Computed values

At the GGA-PBEsol level, TaFe2Pt in I-4m2 shows a magnetization M of 0.89 Bohr magnetons per atom. At the GGA-PBEsol level, the Fe7Co(100) surface in I4/mmm (film 4.0 angstroms in thickness) shows a magnetization M of 2.53 Bohr magnetons per atom. According to HSE, the (001) surface of GdCrO3 in Pnma (10.5 Å film) (remark: not the ground state) has a magnetization M of 2.00 Bohr magnetons per atom. According to r²SCAN, MnPt2Ni9 in P-3m1 has a magnetization M of 0.94 Bohr magnetons per atom. At the r²SCAN level, the Fr2Ni3S4(110) surface in Fmmm (film 10.1 angstroms in thickness) shows a magnetization M of 0.11 Bohr magnetons per atom. According to r²SCAN, NpTe in Fm-3m has a magnetization M of 2.26 Bohr magnetons per atom. According to r2SCAN+rVV10, Co2Ni3 in I4/mmm has a magnetization M of 1.16 Bohr magnetons per atom. According to v2-sregTM, MnRuBi3P in Pm (remark: not the ground state) has a magnetization M of 0.59 Bohr magnetons per atom. According to vdW-DF-cx, a slab cut parallel to the (110) plane of MnPtCuAl (≈11 Å thick, Al → In substitution at the outermost Al sites) has a magnetization M of 0.97 Bohr magnetons per atom. According to GGA-PBEsol, the CaMn2Sb2(11-20) surface in P-3m1 (film 4.2 angstroms in thickness) (remark: not the ground state) has a magnetization M of 1.53 Bohr magnetons per atom. At the rMGGAC level, CsKMoOF5 in Imm2 shows a magnetization M of 0.11 Bohr magnetons per atom. At the r²SCAN level, the VAlO3(100) surface in P21/m (film 14.7 angstroms in thickness) (remark: not the ground state) shows a magnetization M of 0.40 Bohr magnetons per atom. According to BEEF-vdW, the MgFeF4(001) surface in C2/c (film 3.6 angstroms in thickness) has a magnetization M of 0.67 Bohr magnetons per atom. According to GGA-PBEsol, the Sc3CoZn2(110) surface in P4/mmm (film 6.8 angstroms in thickness) has a magnetization M of 0.00 Bohr magnetons per atom. At the HISS level, AgNi2GaF8 in Cmmm shows a magnetization M of 0.33 Bohr magnetons per atom. According to GGA-PBEsol, the β-Co(111) surface (film 8.0 angstroms in thickness) has a magnetization M of 1.67 Bohr magnetons per atom.